Within r2SCAN shifted to the HSE06 gap, the sodium thallium manganese oxide Na2Tl2MnO6 in C2/m is found to have a calculated absorption onset energy minus bandgap of 0.48 eV, a direct-transition absorption onset at α = 10 × 10⁴ cm⁻¹ of 3.44 eV, an optical absorption coefficient for vertical transitions at a wavelength of 589 nm of 0.00 per μm and a photovoltaic efficiency limit of a 0.5 μm film from direct optical transitions of 5.1 %. the rubidium silver cerium fluoride Rb3Ag2CeF9 in P-3m1 was studied in r2SCAN shifted to the HSE06 gap, where its calculated absorption onset energy minus bandgap equals 0.00 eV, its direct-transition absorption onset at α = 10 × 10⁴ cm⁻¹ equals 1.95 eV, its optical absorption coefficient for vertical transitions at a wavelength of 589 nm equals 60 per μm and its photovoltaic efficiency limit of a 0.5 μm film from direct optical transitions equals 21.5 %. Within r2SCAN shifted to the HSE06 gap with spin–orbit coupling, Sr2UO2N2 in I4/mmm is found to have a calculated absorption onset energy minus bandgap of 0.21 eV, a direct-transition absorption onset at α = 10 × 10⁴ cm⁻¹ of 3.07 eV, an optical absorption coefficient for vertical transitions at a wavelength of 589 nm of 1.9 per μm and a photovoltaic efficiency limit of a 0.5 μm film from direct optical transitions of 18.5 %. the magnesium manganese selenide Mg3MnSe4 in P2/c was studied in r2SCAN shifted to the HSE06 gap, where its calculated absorption onset energy minus bandgap equals 0.70 eV, its direct-transition absorption onset at α = 10 × 10⁴ cm⁻¹ equals 3.71 eV, its optical absorption coefficient for vertical transitions at a wavelength of 589 nm equals 0.00 per μm and its photovoltaic efficiency limit of a 0.5 μm film from direct optical transitions equals 3.1 %. Within r2SCAN shifted to the HSE06 gap, the rubidium ruthenium oxide Rb4RuO4 in C2/m is found to have a calculated absorption onset energy minus bandgap of 0.06 eV, a direct-transition absorption onset at α = 10 × 10⁴ cm⁻¹ of 3.61 eV, an optical absorption coefficient for vertical transitions at a wavelength of 589 nm of 0.00 per μm and a photovoltaic efficiency limit of a 0.5 μm film from direct optical transitions of 6.7 %. Within r2SCAN shifted to the HSE06 gap with spin–orbit coupling, Tl2NpTa3O12 in R-3m is found to have a calculated absorption onset energy minus bandgap of 0.36 eV, a direct-transition absorption onset at α = 10 × 10⁴ cm⁻¹ of 3.87 eV, an optical absorption coefficient for vertical transitions at a wavelength of 589 nm of 0.00 per μm and a photovoltaic efficiency limit of a 0.5 μm film from direct optical transitions of 9.2 %. RbAg2PSe4 in I-42m was studied in r2SCAN+rVV10 shifted to the HSE06 gap, where its calculated absorption onset energy minus bandgap equals 1.17 eV, its direct-transition absorption onset at α = 10 × 10⁴ cm⁻¹ equals 2.89 eV, its optical absorption coefficient for vertical transitions at a wavelength of 589 nm equals 0.027 per μm and its photovoltaic efficiency limit of a 0.5 μm film from direct optical transitions equals 6.4 %. LiBi2PdO6 in R3 was studied in r2SCAN shifted to the HSE06 gap, where its calculated absorption onset energy minus bandgap equals 0.06 eV, its direct-transition absorption onset at α = 10 × 10⁴ cm⁻¹ equals 1.23 eV, its optical absorption coefficient for vertical transitions at a wavelength of 589 nm equals 0.056 per μm and its photovoltaic efficiency limit of a 0.5 μm film from direct optical transitions equals 25.9 %. the potassium chromium titanium selenide K2Cr2TiSe6 in C2/m was studied in r2SCAN+rVV10 shifted to the HSE06 gap, where its calculated absorption onset energy minus bandgap equals 0.20 eV, its direct-transition absorption onset at α = 10 × 10⁴ cm⁻¹ equals 1.55 eV, its optical absorption coefficient for vertical transitions at a wavelength of 589 nm equals 12 per μm and its photovoltaic efficiency limit of a 0.5 μm film from direct optical transitions equals 27.5 %. ordered Ca2Ge0.5Si0.5 in R-3m was studied in r2SCAN shifted to the HSE06 gap, where its calculated absorption onset energy minus bandgap equals 0.01 eV, its direct-transition absorption onset at α = 10 × 10⁴ cm⁻¹ equals 1.37 eV, its optical absorption coefficient for vertical transitions at a wavelength of 589 nm equals 18 per μm and its photovoltaic efficiency limit of a 0.5 μm film from direct optical transitions equals 31.3 %. Within r2SCAN shifted to the HSE06 gap, the sodium silver aluminum arsenide Na2AgAlAs2 in Ibam is found to have a calculated absorption onset energy minus bandgap of 0.25 eV, a direct-transition absorption onset at α = 10 × 10⁴ cm⁻¹ of 2.30 eV, an optical absorption coefficient for vertical transitions at a wavelength of 589 nm of 4.9 per μm and a photovoltaic efficiency limit of a 0.5 μm film from direct optical transitions of 26.2 %. the silver palladium sulfide AgPd2S3 in P-3m1 was studied in r2SCAN shifted to the HSE06 gap, where its calculated absorption onset energy minus bandgap equals 0.27 eV, its direct-transition absorption onset at α = 10 × 10⁴ cm⁻¹ equals 0.95 eV, its optical absorption coefficient for vertical transitions at a wavelength of 589 nm equals 31 per μm and its photovoltaic efficiency limit of a 0.5 μm film from direct optical transitions equals 13.7 %.